SbS₂O₈ (space group P3̄m1) was studied in r2SCAN+rVV10, where its electrons per atom (filled shells, O 2p) equals 4.8 and its band centre from the Fermi level (filled shells, O 2p) equals -4.50 eV.
The 119Sn Mössbauer resonance in Sn₃Zr₅N (space group P6₃/mcm) was studied in r²SCAN, where its isomer shift against CaSnO3 or SnO2 (Sn) equals 1.71 mm/s, its quadrupole splitting (Sn) equals 1.44 mm/s, its field gradient Vzz (Sn) equals -15.9 ×10²¹ V/m² and its field gradient's asymmetry (Sn) equals 0.77.